Simulation summary

LDA predicts that the orthorhombic NbMnP(010) surface (No. 62) (d_slab = 5.4 Å) has an electronic density of states near the Fermi level (within about 0.2 eV) of 1.052 states/eV per atom, a spin polarisation in the vicinity of the Fermi level of -15.13 % and a largest local spin magnetic moment μ_spin of 2.631 μB.